DFT results

orthorhombic CuInSnS$_4$ (space group Imma, no. 74), neutral missing In atom (v$_{\mathrm{In}}$); r2SCAN; vacancy-induced change in total magnetic moment 0.99 μ_B